DFT results

Formula  System  Method  Remark  Stored energy E_stored of the displacement damage after structural relaxation [eV]
boron nitride  N primary knock-on atom (PKA), hexagonal BN structure, bonded to 3 B, 192-atom cell at 0 K, at r2SCAN+rVV10's lattice, kicked about 3° off [10-10], 57° from pointing at a bonded neighbour, on a line that passes 0.1 Å from the B atom 2.9 Å ahead, one trajectory after a recoil of 32.6 eV  PBEsol on r2SCAN geometries  not checked against measurements  9.43